Computed values

CaY2Te3 [C2/m] | r2SCAN+rVV10 | average volume per atom 29.6 Å3/atom
C15 MgZn2, wavelength: 250, thickness: 10 | DFT (PBEsol) | minimum plasma energy over polarizations 6.36 eV | reflectivity at 250 nm 84 % | plasmonic figure of merit −ε′/ε″ at 250 nm 3.93 | lightness index L* 93 | redness (a*) 1 | b* -2
LiSr2PdH5 [P4mm] | DFT (r2SCAN) | magnetic moment 0.00 μ_B/atom
BiTaO4 [C2/c] | a calculation of effective masses (r2SCAN on HSE06's structure, without spin-orbit coupling) | m_h* along the lightest direction 0.569 mₑ | hole effective mass in the heaviest direction 2.334 mₑ | splitting between the top two valence bands at the VBM 0.76 eV
Li2ZnSi [P63/mmc] | isotropic Eliashberg theory in r2SCAN | T_c (iso. Eliashberg, r2SCAN) 0.0 K
α-MoO3·H2O | r2SCAN+rVV10 | density ρ 3.55 g/cm3 | signed distance to the hull of all other phases (positive above) 23 meV per atom | cohesive energy E_c 4.79 eV/atom [expt.: density 3.4 g/cm³ (triclinic)]
RbI2O5F [Pc] | r2SCAN+rVV10 | frequency of the lowest-lying optic mode at the zone centre 53 cm⁻¹ | max. Gamma-point phonon frequency (incl. LO/TO splitting) 872 cm⁻¹ | mean polar phonon frequency 134 cm⁻¹
RbAs [P3121] | DFT (r2SCAN) | density ρ 3.61 g/cm3 | cohesive energy E_c 2.31 eV/atom